Computed values

According to r2SCAN+rVV10, tetragonal (P42/nmc) Hf0.5Zr0.5O2 with uncompensated vacancies on 3.12% of the O sites (clamped to the polar phase's (111) plane at +2% biaxial strain, in its own lowest orientation, one quasi-random Hf16Zr16O62 cell) (remark: not checked against measurements; the tetragonal cell is distorted, and is tetragonal only on average) has a calculated energy band gap (counting any defect levels) of 1.31 eV. At the G0W0@ωB97X-D3(BJ)//ωB97X-D3(BJ) level, gaseous SnCl3(NEt2) (name: trichloro(diethylamido)tin) (remark: not checked against measurements) shows an electron binding energy of occupied level 20, numbered downward from the highest with degenerate levels taken together of 25.5 eV and an electron binding energy of occupied level 21, numbered downward from the highest with degenerate levels taken together of 28.1 eV.